Formula & System & Method & Remark & Result \\
\hline
F-43m AlAs(110) on P31c Ge3N4(10-10) & - & r2SCAN+rVV10 & - & work of separation 2.10 J/m²; shortest distance across 1.83 Å; interface dipole 0.45 eV \\
InP/In0.75Ga0.25As0.6875P0.3125 on InP(001) & - & HSE06 with spin–orbit coupling & - & electron barrier from the first layer into the second -0.276 eV; hole barrier from the first layer into the second -0.352 eV; calculated first layer's gap 1.384 eV; calculated second layer's gap 0.756 eV \\
antifluorite dirhodium phosphide (111) on trigonal Ni$_{2}$In$_{3}$(0001) & - & r2SCAN+rVV10 & - & work of separation 2.04 J/m²; shortest distance across 2.47 Å; contact potential 0.31 eV \\
cubic zinc sulfide (110) on tetragonal barium molybdate (001) & - & r2SCAN+rVV10 & - & work of separation 0.45 J/m²; shortest distance across 2.01 Å; interface dipole 1.30 eV \\
R-3m NaTmS2(0001) on Immm Sr2PdO3(001) & - & r2SCAN+rVV10 & - & work of separation 0.72 J/m²; shortest distance across 2.13 Å; interface dipole -0.79 eV \\
TaIr on InAlP2(001) & - & r2SCAN with HSE06 band edges & this method failed its lab check & electron barrier 0.99 eV; hole barrier 1.24 eV \\
bismuth(01$\bar{1}$2)/1L-MoSi$_{2}$N$_{4}$ & - & r2SCAN+rVV10 with HSE06 band edges & this method failed a lab check: a barrier's change between two contacts, against spectra & electron barrier 0.396 eV; hole barrier 1.981 eV \\
a-ZrO$_{2}$ with a largely disordered AlPd metal gate, with 2 interfacial O atoms per nm² & - & r²SCAN & a learned potential made the glass; this method failed its lab check & effective work function 3.872 eV \\
rhombohedral neodymium aluminate (10$\bar{1}$4) on cubic KHgF$_{3}$(110) & - & r2SCAN+rVV10 & - & work of separation 1.88 J/m²; shortest distance across 1.81 Å; interface dipole 1.30 eV \\
O-for-As substitution at the Au/GaAs interface, Au(001) on GaAs(001) & 1.56×10¹⁴ cm⁻² & HSE06 & an idealized interface; the same calculation in r2SCAN failed its lab check on Si and Ge & segregation energy (from the interior of GaAs) -1.12 eV \\
cubic nickel monoaluminide (110) on cubic zirconium oxysulfide (110) & - & r2SCAN+rVV10 & - & shortest distance across 1.90 Å; interface dipole 0.40 eV \\
P-62m TaN(10-11) on Cmc21 Ca3Ti2O7(100) & - & r2SCAN+rVV10 with HSE06 band edges & this method failed a lab check: a barrier's change between two metals on one substrate & electron barrier 0.16 eV; hole barrier 3.87 eV \\
CuZn(110) coating on gallium oxide (01$\bar{1}$2) (corundum type) & - & r2SCAN+rVV10 with HSE06 band edges & - & electron barrier 1.21 eV \\
AlGaAs$_{2}$(001)–Hf$_{2}$Pd interface & - & r²SCAN & - & interface energy 0.42 J/m² \\
rhombohedral SnSb$_{2}$Te$_{4}$(0001) on trigonal SrGeTeO$_{6}$(11$\bar{2}$2) & - & r2SCAN+rVV10 & - & work of separation 0.32 J/m²; shortest distance across 2.02 Å; interface dipole -0.84 eV \\
rutile-type ruthenium dioxide (100) on half-Heusler TmNiSb(110) & - & r2SCAN+rVV10 & - & shortest distance across 1.84 Å; interface dipole 1.93 eV \\
gold(111) coating on titanium dioxide (100) (rutile type) & - & r2SCAN+rVV10 & - & spacing 2.68 Å \\
3C-SiC(110)–trivanadium silicide interface & - & r²SCAN & - & interface energy 2.21 J/m² \\
film of cubic SrMg(100) on hexagonal BaAgSb(10$\bar{1}$0) & - & r2SCAN+rVV10 with HSE06 band edges & this method failed a lab check: a barrier's change between two metals on one substrate & electron barrier 0.48 eV; hole barrier -0.13 eV \\
F-43m CdS(111)A on P-6m2 InSe(0001) & - & r2SCAN+rVV10 with HSE06 band edges & - & valence offset (film less substrate) 0.24 eV; conduction offset (film less substrate) 1.25 eV \\
yttrium(10$\bar{1}$0)/1L-InSe & - & r2SCAN+rVV10 & the sheet didn't stay whole & unrelaxed work of separation 6.072 J/m²; spacing 0.811 Å; work function of the contact 3.434 eV; change of vacuum level on adding the sheet 1.973 eV \\
aluminum nitride (0001)–HfMo$_{2}$ interface & - & r2SCAN with HSE06 band edges & this method failed its lab check & electron barrier 2.86 eV; hole barrier 2.75 eV \\
interfacial bismuth impurity on silicon lattice sites, epitaxial NiSi$_{2}$(111) on Si(111), type B & 1.95×10¹⁴ cm⁻² & HSE06 & a nearly equal site gives another shift; an idealized interface; the same calculation in r2SCAN failed its lab check & segregation energy (from the interior of Si) -0.73 eV; segregation energy (from the interior of NiSi2) -1.74 eV; partition energy (inside NiSi2 less inside Si) 1.01 eV; shift of the electron barrier (doped less clean) -0.41 eV \\
a-SiO$_{2}$ with an Os$_{3}$Hf metal gate & - & r2SCAN with HSE06 band edges & a learned potential made the glass; doubtful & hole barrier 5.17 eV \\
zinc oxide/CdZnO (Cd fraction 0.25) heterojunction, coherently strained to (10$\bar{1}$0)-oriented Cd$_{0.125}$Zn$_{0.875}$O & - & HSE06 with spin–orbit coupling & this method failed a lab check: barrier for holes & hole barrier from the first layer into the second -0.006 eV \\
a-HfO$_{2}$ with an Ir$_{3}$Co metal gate & - & r²SCAN & a learned potential made the glass; this method failed a lab check: effective work function on HfO₂ & effective work function 4.687 eV \\
film of monoclinic tantalum diarsenide (20$\bar{1}$) on tetragonal silver aluminum selenide (110) & - & r2SCAN+rVV10 with HSE06 band edges & this method failed a lab check: a barrier's change between two metals on one substrate & electron barrier 0.89 eV; hole barrier 1.42 eV \\
a-Hf$_{0.6}$Ga$_{0.4}$O$_{1.54}$N$_{0.17}$ deposited on gallium nitride & - & dielectric-dependent PBE0 & a learned potential made the glass & calculated insulator gap 5.040 eV \\
film of monoclinic Ni$_{3}$Sn$_{4}$(001) on monoclinic strontium metaniobate (011) & - & r2SCAN+rVV10 with HSE06 band edges & this method failed a lab check: a barrier's change between two metals on one substrate & electron barrier 1.34 eV; hole barrier 3.17 eV \\
tetragonal InGaP$_{2}$(100) [zincblende (110)] on monoclinic barium dititanate (10$\bar{1}$) & - & r2SCAN+rVV10 & - & work of separation 1.03 J/m²; shortest distance across 2.16 Å; interface dipole 0.41 eV \\
a-HfO$_{2}$ with a crystalline Hf$_{3}$Re metal gate, with 2 interfacial O atoms per nm² & - & r2SCAN with HSE06 band edges & a learned potential made the glass; doubtful & hole barrier 4.433 eV \\
B3 aluminum antimonide (110)/cubic zinc telluride (110) heterojunction & - & HSE06 & this method missed its lab check & conduction offset (film less substrate) 0.05 eV \\